Simulation summary

Al2O3/Al0.25Ga0.75N(0001) interface, Al atom (bonded to 3 N at 1.80 to 1.82 Å; 2.4 Å from the defect's centre; 3.3 Å into the Al0.25Ga0.75N from the interface at the Ga face (0001) of Al0.25Ga0.75N) at an N vacancy (charge +3; 4.0 Å into the Al0.25Ga0.75N from the interface at the Ga face (0001) of Al0.25Ga0.75N) in a stack
functional: HSE06
remark: one small model of the interface; the glass has partly ordered
q_IAO(Al) in the ground state: 1.11 e

a-Al2O3 on a-InGaZnO4, Al atom (bonded to 5 O at 1.79 to 2.04 Å; 1.9 Å from the defect's centre; 5.0 Å into the amorphous Al2O3 from the interface) at an O vacancy (charge 0; 4.3 Å into the amorphous Al2O3 from the interface) in a stack
functional: HSE06
remark: one small model of the interface
q_IAO(Al) in the ground state: 1.15 e